diamond cubic Si, Se–O defect pair (Se_{Si}–O_{i}), charge +1, spin 1/2, about Cs symmetry, nucleus: Se with 4 Si at 2.43 to 2.59 Å, part of the defect, 2.59 Å from the atom with the most spin
functional: HSE06
remark: probably depends on the cell's size; the isotropic part lacks core polarization; in a test radical the isotropic part was over 25% off the all-electron value
isotropic ⁷⁷Se hyperfine coupling constant: 1546 MHz
anisotropic ⁷⁷Se hyperfine coupling constant b (A∥ = a + 2b): -10.3 MHz